Simulation summary

| compound | system | method | remark | result |
|---|---|---|---|---|
| [V(H$_{2}$O)$_{6}$]^3+ + C$_{6}$H$_{4}$O$_{2}$^2- = [V(C$_{6}$H$_{4}$O$_{2}$)(H$_{2}$O)$_{4}$]^+ + 2 H$_{2}$O (aqueous) | ligand, in any protonation state: catecholate | ωB97M-V/C-PCM//B3LYP-D4 with no outer waters | the same calculation in ωB97M-V/SMD missed its lab check | log10 of the binding constant at 25 °C 62.6 |
| the aqueous equilibrium [Au(C2H8N2)(H2O)2]³⁺ + C2H8N2 ⇌ [Au(C2H8N2)2]³⁺ + 2 H2O | ligand, in any protonation state: ethylenediamine | r2SCAN-D4/SMD//B3LYP-D4 with no outer waters | the same calculation in ωB97M-V/SMD missed its lab check; the method's mean absolute error on like measurements is 10.1 log units | log10 of the binding constant at 25 °C 38.1 |
| the aqueous equilibrium [Cr(C3H4N2)(H2O)5]³⁺ + C3H4N2 ⇌ [Cr(C3H4N2)2(H2O)4]³⁺ + H2O | ligand, in any protonation state: pyrazole | r2SCAN-D4/SMD//B3LYP-D4 with no outer waters | the same calculation in ωB97M-V/SMD missed its lab check; the method's mean absolute error on like measurements is 10.1 log units | log10 of the binding constant at 25 °C 3.8 |
| formation of [Pt(C$_{3}$H$_{2}$O$_{4}$)$_{2}$]²⁻ from [Pt(C$_{3}$H$_{2}$O$_{4}$)(H$_{2}$O)$_{2}$] and C$_{3}$H$_{2}$O$_{4}$²⁻ with release of 2 H$_{2}$O in aqueous solution | ligand, in any protonation state: malonate | LC-ωPBE-D3(BJ)/SMD//B3LYP-D4 with no outer waters | the same calculation in ωB97M-V/SMD missed its lab check; the method's mean absolute error on like measurements is 10.4 log units; a structure keeps a stray imaginary mode | log10 of the binding constant at 25 °C 18.2 |
| reaction of [Ce(H$_{2}$O)$_{8}$]³⁺ with C$_{3}$H$_{5}$O$_{3}$⁻ in water to give [Ce(C$_{3}$H$_{5}$O$_{3}$)(H$_{2}$O)$_{7}$]²⁺ and H$_{2}$O | ligand, in any protonation state: L-lactate | r2SCAN-D4/SMD//B3LYP-D4 with no outer waters | the same calculation in ωB97M-V/SMD missed its lab check; the method's mean absolute error on like measurements is 10.1 log units; Ce's f orbital was held fixed, which can move it by several kJ/mol | log10 of the binding constant at 25 °C 7.1 |
| [Fe(C$_{2}$H$_{7}$NO)(H$_{2}$O)$_{4}$]²⁺ + C$_{2}$H$_{7}$NO = [Fe(C$_{2}$H$_{7}$NO)$_{2}$(H$_{2}$O)$_{2}$]²⁺ + 2 H$_{2}$O (aqueous) | ligand, in any protonation state: ethanolamine | PBE0-D3(BJ)/SMD//B3LYP-D4 with 12 explicit outer waters | the same calculation in ωB97M-V/SMD missed its lab check; the method's mean absolute error on like measurements is 3.3 log units | log10 of the binding constant at 25 °C 0.9 |
| the aqueous equilibrium [Cu(H2O)6]²⁺ + C6H18N4 ⇌ [Cu(C6H18N4)(H2O)]²⁺ + 5 H2O | ligand, in any protonation state: triethylenetetramine | ωB97M-V/SMD//B3LYP-D4 with no outer waters | this method missed its lab check; the method's mean absolute error on like measurements is 9.3 log units | log10 of the binding constant at 25 °C 36.9; standard Gibbs energy of reaction at 25 °C -210.9 kJ/mol |
| the aqueous equilibrium [Sn(H2PO4)(H2O)4]⁺ + H2PO4⁻ ⇌ [Sn(H2PO4)2(H2O)] + 3 H2O | ligand, in any protonation state: phosphate | PBE0-D3(BJ)/SMD//B3LYP-D4 with no outer waters | the same calculation in ωB97M-V/SMD missed its lab check; the method's mean absolute error on like measurements is 10.0 log units | log10 of the binding constant at 25 °C 11.1 |
| the aqueous equilibrium [Rh(H2O)6]³⁺ + C2O4²⁻ ⇌ [Rh(C2O4)(H2O)4]⁺ + 2 H2O | ligand, in any protonation state: oxalate | PBE0-D3(BJ)/SMD//B3LYP-D4 with no outer waters | the same calculation in ωB97M-V/SMD missed its lab check; the method's mean absolute error on like measurements is 10.0 log units | log10 of the binding constant at 25 °C 28.8 |
| the aqueous equilibrium [Al(C2H4NO2)(H2O)4]²⁺ + C2H4NO2⁻ ⇌ [Al(C2H4NO2)2(H2O)2]⁺ + 2 H2O | ligand, in any protonation state: glycinate | PBE0-D3(BJ)/SMD//B3LYP-D4 with no outer waters | the same calculation in ωB97M-V/SMD missed its lab check; the method's mean absolute error on like measurements is 10.0 log units | log10 of the binding constant at 25 °C 18.2 |
| aqueous equilibrium [Ce(H2O)8]³⁺ + C4H4O4²⁻ ⇌ [Ce(C4H4O4)(H2O)8]⁺ | ligand, in any protonation state: succinate | LC-ωPBE-D3(BJ)/SMD//B3LYP-D4 with no outer waters | the same calculation in ωB97M-V/SMD missed its lab check; the method's mean absolute error on like measurements is 10.4 log units | log10 of the binding constant at 25 °C 12.5 |
| [Ce(H$_{2}$O)$_{8}$]^3+ + C$_{7}$H$_{3}$NO$_{4}$^2- = [Ce(C$_{7}$H$_{3}$NO$_{4}$)(H$_{2}$O)$_{6}$]^+ + 2 H$_{2}$O (aqueous) | ligand, in any protonation state: dipicolinate | ωB97M-V/SMD//B3LYP-D4 with 12 explicit outer waters | this method missed its lab check; the method's mean absolute error on like measurements is 2.5 log units; a structure keeps a stray imaginary mode | log10 of the binding constant at 25 °C 13.9; standard Gibbs energy of reaction at 25 °C -79.2 kJ/mol |
| reaction of [Mn(H$_{2}$O)$_{6}$]³⁺ with H$_{3}$SiO$_{4}$⁻ in water to give [Mn(H$_{3}$SiO$_{4}$)(H$_{2}$O)$_{5}$]²⁺ and H$_{2}$O | ligand, in any protonation state: silicate | PBE0-D3(BJ)/SMD//B3LYP-D4 with no outer waters | the same calculation in ωB97M-V/SMD missed its lab check; the method's mean absolute error on like measurements is 10.0 log units | log10 of the binding constant at 25 °C 27.6 |
| the aqueous equilibrium [Ga(C2O4)2(H2O)2]⁻ + C2O4²⁻ ⇌ [Ga(C2O4)3]³⁻ + 2 H2O | ligand, in any protonation state: oxalate | PBE0-D3(BJ)/SMD//B3LYP-D4 with no outer waters | the same calculation in ωB97M-V/SMD missed its lab check; the method's mean absolute error on like measurements is 10.0 log units | log10 of the binding constant at 25 °C 14.8 |
| aqueous equilibrium [Y(SO4)(H2O)7]⁺ + SO4²⁻ ⇌ [Y(SO4)2(H2O)7]⁻ | ligand, in any protonation state: sulfate | ωB97M-V/C-PCM//B3LYP-D4 with no outer waters | the same calculation in ωB97M-V/SMD missed its lab check | log10 of the binding constant at 25 °C 14.9 |
| aqueous complexation reaction [Ni(C$_{6}$H$_{5}$N$_{3}$)(H$_{2}$O)$_{5}$]2+ + C$_{6}$H$_{5}$N$_{3}$ = [Ni(C$_{6}$H$_{5}$N$_{3}$)$_{2}$(H$_{2}$O)$_{4}$]2+ + H$_{2}$O | ligand, in any protonation state: benzotriazole | ωB97M-V/SMD//B3LYP-D4 with no outer waters | this method missed its lab check; the method's mean absolute error on like measurements is 9.3 log units | log10 of the binding constant at 25 °C 2.2; standard Gibbs energy of reaction at 25 °C -12.4 kJ/mol |
| the aqueous equilibrium [Pb(SO4)(H2O)3] + SO4²⁻ ⇌ [Pb(SO4)2(H2O)3]²⁻ | ligand, in any protonation state: sulfate | r2SCAN-D4/SMD//B3LYP-D4 with no outer waters | the same calculation in ωB97M-V/SMD missed its lab check; the method's mean absolute error on like measurements is 10.1 log units | log10 of the binding constant at 25 °C 6.1 |
| the aqueous equilibrium [Ba(H2O)9]²⁺ + C2H3O2⁻ ⇌ [Ba(C2H3O2)(H2O)8]⁺ + H2O | ligand, in any protonation state: acetate | r2SCAN-D4/SMD//B3LYP-D4 with no outer waters | the same calculation in ωB97M-V/SMD missed its lab check; the method's mean absolute error on like measurements is 10.1 log units | log10 of the binding constant at 25 °C 3.7 |
| the aqueous equilibrium [Cd(H2O)7]²⁺ + Br⁻ ⇌ [CdBr(H2O)5]⁺ + 2 H2O | - | PBE0-D3(BJ)/SMD//B3LYP-D4 with no outer waters | the same calculation in ωB97M-V/SMD missed its lab check; the method's mean absolute error on like measurements is 10.0 log units | log10 of the binding constant at 25 °C 12.0 |
| aqueous complexation reaction [Hg(H$_{2}$O)$_{6}$]2+ + C$_{6}$H$_{5}$N$_{3}$ = [Hg(C$_{6}$H$_{5}$N$_{3}$)(H$_{2}$O)$_{5}$]2+ + H$_{2}$O | ligand, in any protonation state: benzotriazole | r2SCAN-D4/SMD//B3LYP-D4 with 12 explicit outer waters | the same calculation in ωB97M-V/SMD missed its lab check; the method's mean absolute error on like measurements is 2.9 log units | log10 of the binding constant at 25 °C 3.9 |
| formation of [Ga(C$_{6}$H$_{19}$N$_{4}$)(OH)(H$_{2}$O)$_{2}$]³⁺ from [Ga(H$_{2}$O)$_{6}$]³⁺ and C$_{6}$H$_{18}$N$_{4}$ in aqueous solution with release of 3 H$_{2}$O | ligand, in any protonation state: triethylenetetramine | ωB97M-V/C-PCM//B3LYP-D4 with no outer waters | the same calculation in ωB97M-V/SMD missed its lab check | log10 of the binding constant at 25 °C 45.1 |
| substitution of H$_{2}$O in [Ru(H$_{2}$O)$_{6}$]²⁺ by Br⁻ to give [RuBr(H$_{2}$O)$_{5}$]⁺ in water | - | DLPNO-CCSD(T)/CBS//B3LYP-D4 plus ωB97M-V/SMD solvation with no outer waters | the same calculation in ωB97M-V/SMD missed its lab check; the method's mean absolute error on like measurements is 9.5 log units | log10 of the binding constant at 25 °C 9.8 |
| formation of [Hg(C$_{3}$H$_{2}$O$_{4}$)$_{2}$(H$_{2}$O)]²⁻ from [Hg(C$_{3}$H$_{3}$O$_{4}$)(OH)(H$_{2}$O)$_{2}$] and C$_{3}$H$_{2}$O$_{4}$²⁻ with release of 2 H$_{2}$O in aqueous solution | ligand, in any protonation state: malonate | DLPNO-CCSD(T)/CBS//B3LYP-D4 plus ωB97M-V/SMD solvation with no outer waters | the same calculation in ωB97M-V/SMD missed its lab check; the method's mean absolute error on like measurements is 9.5 log units | log10 of the binding constant at 25 °C 7.2 |
| formation of [Co(C$_{6}$H$_{8}$N$_{3}$O$_{2}$)(H$_{2}$O)$_{3}$]⁺ from [Co(H$_{2}$O)$_{6}$]²⁺ and C$_{6}$H$_{8}$N$_{3}$O$_{2}$⁻ with release of 3 H$_{2}$O in aqueous solution | ligand, in any protonation state: L-histidinate | ωB97M-V/C-PCM//B3LYP-D4 with no outer waters | the same calculation in ωB97M-V/SMD missed its lab check | log10 of the binding constant at 25 °C 23.9 |
| the aqueous equilibrium [Ce(H2O)8]³⁺ + CHO2⁻ ⇌ [Ce(CHO2)(H2O)7]²⁺ + H2O | ligand, in any protonation state: formate | r2SCAN-D4/SMD//B3LYP-D4 with 12 explicit outer waters | the same calculation in ωB97M-V/SMD missed its lab check; the method's mean absolute error on like measurements is 2.9 log units; Ce's f orbital was held fixed, which can move it by several kJ/mol | log10 of the binding constant at 25 °C 2.4 |
| Sn(C$_{2}$H$_{4}$O$_{2}$)(OH)(H$_{2}$O)$_{2}$+ + C$_{2}$H$_{3}$O$_{2}$- = Sn(C$_{2}$H$_{3}$O$_{2}$)$_{2}$(H$_{2}$O)$_{2}$ + H$_{2}$O (aqueous) | ligand, in any protonation state: acetate | LC-ωPBE-D3(BJ)/SMD//B3LYP-D4 with no outer waters | the same calculation in ωB97M-V/SMD missed its lab check; the method's mean absolute error on like measurements is 10.4 log units | log10 of the binding constant at 25 °C 8.7 |
| [Mn(H$_{2}$O)$_{6}$]^3+ + C$_{3}$H$_{2}$O$_{4}$^2- = [Mn(C$_{3}$H$_{2}$O$_{4}$)(H$_{2}$O)$_{4}$]^+ + 2 H$_{2}$O (aqueous) | ligand, in any protonation state: malonate | r2SCAN-D4/SMD//B3LYP-D4 with no outer waters | the same calculation in ωB97M-V/SMD missed its lab check; the method's mean absolute error on like measurements is 10.1 log units | log10 of the binding constant at 25 °C 35.9 |
| binding of the H$_{2}$PO$_{4}$⁻ anion to [VO(H$_{2}$O)$_{5}$]²⁺ yielding [VO(H$_{2}$PO$_{4}$)(H$_{2}$O)$_{4}$]⁺ + H$_{2}$O in water | ligand, in any protonation state: phosphate | ωB97M-V/SMD//B3LYP-D4 with no outer waters | this method missed its lab check; the method's mean absolute error on like measurements is 9.3 log units | log10 of the binding constant at 25 °C 9.0; standard Gibbs energy of reaction at 25 °C -51.4 kJ/mol |
| reaction of [Ti(H$_{2}$O)$_{6}$]³⁺ with H$_{2}$PO$_{4}$⁻ in water to give [Ti(H$_{2}$PO$_{4}$)(H$_{2}$O)$_{5}$]²⁺ and H$_{2}$O | ligand, in any protonation state: phosphate | ωB97M-V/C-PCM//B3LYP-D4 with no outer waters | the same calculation in ωB97M-V/SMD missed its lab check | log10 of the binding constant at 25 °C 15.6 |
| aqueous-phase ligand exchange [Au(C$_{3}$H$_{3}$O$_{4}$)(OH)(H$_{2}$O)$_{2}$]⁺ + C$_{3}$H$_{2}$O$_{4}$²⁻ → [Au(C$_{3}$H$_{2}$O$_{4}$)$_{2}$]⁻ + 3 H$_{2}$O | ligand, in any protonation state: malonate | DLPNO-CCSD(T)/CBS//B3LYP-D4 plus ωB97M-V/SMD solvation with no outer waters | the same calculation in ωB97M-V/SMD missed its lab check; the method's mean absolute error on like measurements is 9.5 log units | log10 of the binding constant at 25 °C 30.9 |
| reaction [Ge(H$_{2}$O)$_{4}$]²⁺ + F⁻ ⇌ [GeF(H$_{2}$O)$_{2}$]⁺ + 2 H$_{2}$O in aqueous solution | - | DLPNO-CCSD(T)/CBS//B3LYP-D4 plus ωB97M-V/SMD solvation with no outer waters | the same calculation in ωB97M-V/SMD missed its lab check; the method's mean absolute error on like measurements is 9.5 log units | log10 of the binding constant at 25 °C 30.5 |
| aqueous-phase ligand exchange [Y(C$_{2}$O$_{4}$)(H$_{2}$O)$_{7}$]⁺ + C$_{2}$O$_{4}$²⁻ → [Y(C$_{2}$O$_{4}$)$_{2}$(H$_{2}$O)$_{4}$]⁻ + 3 H$_{2}$O | ligand, in any protonation state: oxalate | ωB97M-V/SMD//B3LYP-D4 with no outer waters | this method missed its lab check; the method's mean absolute error on like measurements is 9.3 log units | log10 of the binding constant at 25 °C 15.4; standard Gibbs energy of reaction at 25 °C -87.9 kJ/mol |